DFT results

formula & system & functional & remark & result \\
\hline
interstitial O in amorphous In-Ga-Zn oxide (In:Ga:Zn = 3:1:2) & - & DD-PBE0 & a learned potential made the glass; not checked against measurements, and a related check on crystals missed & RMS deviation of E(0/-2) − E$_{V}$ from its site average 0.14 eV \\
V_Si near the interface in SiO$_{2}$/4H-SiC model 4, with SiO$_{2}$ on both polar faces & interface 2: SiO$_{2}$ on C-face 4H-SiC(000-1), depth in SiC: 1.3 Å, nearest neighbors of site: 4 C & HSE & one site in one model; the defect moves or rebonds away from this site; includes a wider rearrangement of the stack; not converged with the cell's size; this method missed its lab check & ε(+2/+1) − E$_{VBM}$, 4H-SiC 1.20 eV; depth of the +2/+1 charge transition level below the conduction band edge of 4H-SiC 1.93 eV; E$_{t}$ − E$_{v}$ (+2/+1), a-SiO$_{2}$ 3.70 eV; E$_{CBM}$(a-SiO$_{2}$) − ε(+2/+1) 3.78 eV; ε(+1/-1) − E$_{VBM}$, 4H-SiC 2.48 eV; depth of the +1/-1 charge transition level below the conduction band edge of 4H-SiC 0.66 eV \\